Computed values

We ran r²SCAN on TaPd6Pt (space group I4/mmm) and found that its bulk modulus is 206 GPa.

We ran r²SCAN on Ba3Ru4Ga4 (space group I-43m) and found that its bulk modulus is 71 GPa.

When CaFeTeO6 (space group P-31c) is calculated with r2SCAN+U, the bulk modulus is 107 GPa.

When SrAgSF (space group P4/nmm) is calculated with r²SCAN, the bulk modulus is 65 GPa.

We ran r²SCAN on Fe5GaAl4 (space group P4/mmm) and found that its bulk modulus is 141 GPa.

We ran r²SCAN on Ga4SnS7 (space group Pc) and found that its bulk modulus is 34 GPa.

We ran r²SCAN on MgNiSi2 (space group P21/m) and found that its bulk modulus is 114 GPa.

We ran r2SCAN+rVV10 on AgS4 (space group C2/m) and found that its bulk modulus is 30 GPa.

We ran r²SCAN on Hf2AlSi2 (space group Immm) and found that its bulk modulus is 148 GPa.

We ran r²SCAN on Sc2ZrMoO8 (space group Cmmm) and found that its bulk modulus is 195 GPa.

We ran r²SCAN on LiNbCoAl (space group F-43m) and found that its bulk modulus is 155 GPa.

We ran r²SCAN on CuMg2O3 (space group C2/m) and found that its bulk modulus is 154 GPa.